monoclinic In3Cu8Hf (space group Cm, #8) was studied in HSE06, where its density of states within about 0.4 eV of the Fermi level equals 0.212 states/eV per atom.

Within r2SCAN+SOC, rhombohedral Au4Sc2MgSr (space group R-3m, #166) is found to have a density of states within about 0.4 eV of the Fermi level of 0.544 states/eV per atom.

Within HSE06, a neutral missing Ga atom (site 1 of 3) in tetragonal Ga4CuPd3Y2 (space group P-4m2, #115) (30 atoms/cell) is found to have a density of states within about 0.4 eV of the Fermi level of 0.453 states/eV per atom.

Within LDA, rhombohedral B13C2 is found to have a density of states within about 0.4 eV of the Fermi level of 0.223 states/eV per atom.

orthorhombic NiZrGe (space group Pnma, #62) was studied in HSE06, where its density of states within about 0.4 eV of the Fermi level equals 0.237 states/eV per atom.

orthorhombic Ru5VTa2 (space group Pbam, #55) was studied in TASK, where its density of states within about 0.4 eV of the Fermi level equals 0.477 states/eV per atom.

Within r2SCAN, a neutral missing Pd atom in orthorhombic Cu2PdSe4 (space group Imma, #74) (28 atoms/cell) is found to have a density of states within about 0.4 eV of the Fermi level of 0.521 states/eV per atom.

Within r2SCAN+SOC, a neutral missing Ni atom in orthorhombic NiIr2 (space group Pnma, #62) (24 atoms/cell) is found to have a density of states within about 0.4 eV of the Fermi level of 1.249 states/eV per atom.